Computed values

1. zincblende gallium arsenide (space group F-43m, no. 216), tantalum incorporated on the gallium sublattice (Ta_Ga), charge +1, 1 unpaired electron: hybrid DFT (HSE06) (remark: from a small supercell, whose images affect the defect strongly; rough, as its distortion may be an artifact of one k-point; the force constants are rough) minimum principal value of the onsite force-constant tensor Φ_ii of the tantalum atom 15.3 eV/Å², intermediate principal value of the onsite force-constant tensor Φ_ii of the tantalum atom 15.5 eV/Å², largest eigenvalue of the on-site force-constant matrix of Ta 17.4 eV/Å²